AlV4C3 MAX phase by r²SCAN → percent change of axes for 1 percent of volume (a) 0.31, percent change of axes for 1 percent of volume (c) 0.37
Hf3GaN2 (space group #194) by r²SCAN → percent change of axes for 1 percent of volume (a) 0.31, percent change of axes for 1 percent of volume (c) 0.38
CrBiO4F (space group #12) by r²SCAN → percent change of axes for 1 percent of volume (a) 0.56, percent change of axes for 1 percent of volume (b) 0.19, percent change of axes for 1 percent of volume (c) 0.33
Al3Y5C4 (space group #127) by r²SCAN → percent change of axes for 1 percent of volume (a) 0.36, percent change of axes for 1 percent of volume (c) 0.28